DFT results

hafnium titanate (I4$_1$/amd, tetragonal), on the lattice of HfSiO4 by PBE => lowest zone-center optical phonon frequency (negative if imaginary) -119.6 cm⁻¹, mean electronic dielectric constant ε$_∞$ 4.921, static refractive index n(0) averaged over directions 2.218, birefringence n$_∥$ − n$_⊥$ relative to the optic axis 0.169 [lab value: HfTiO4 (orthorhombic, Pbcn): refractive index = 2.2 (film, at 550 nm, annealed, XPS Hf:Ti 0.38:0.62)]